| crystal | symmetry | system | functional | mean atomic volume [A^3/atom] |
|---|---|---|---|---|
| CrFePtNi | Pmm2 | -0.75% biaxial strain in the (100) plane | PBEsol | 12 |
| ordered Sn₀.₅Ge₀.₅O | P4/nmm | ε_biax = -0.75% in the (001) plane | rev-vdW-DF2 | 16 |